Simulation summary

Q: What does PBEsol give for Al2 Ga2 N3 P1 (space group Pm)?
A: The mean distance from the P site to its 4 nearest neighbours is 2.253 Å.